Calculations on an O atom (bonded to 1 In, 1 Ga and 1 Zn; 3.89 Å from the defect) at interstitial H (charge +1; as a hydroxyl; nearest metals Zn at 2.3 Å, Ga at 2.6 Å, In at 2.6 Å, In at 2.7 Å and Ga at 2.9 Å) in amorphous In-Ga-Zn-O (In:Ga:Zn = 2:3:1) with r2SCAN (remark: not checked against measurements; a learned potential made the glass; without the cell's charged background, about 0.2 eV higher per unit of positive charge; with the core hole its sign may differ) yield an initial-state O 1s binding-energy shift (relative to its element's mean in the defect-free film) of -0.38 eV and an initial-state O 1s binding-energy shift (relative to the same atom without the defect) of 0.17 eV.